First-principles data

At the r²SCAN + Boltzmann transport with a constant mean free path level, cubic Ag1 Al1 Li2 (F-43m, no. 216) (relaxed using the r2SCAN functional) (remark: this method missed its lab check) shows a single-band carrier concentration at 295 K from the absolute value of the mean RH of 10.1 ×10²² cm⁻³ and a Hall mobility per nanometre of carrier mean free path (T = 295 K) of 0.693 cm2/V·s.

According to r²SCAN-D4//ωB97X-D3(BJ), the gas-phase dissociation SnH3Ph → SnH2Ph + H (remark: not checked against measurements) has a BDE at 0 K of 3.04 eV.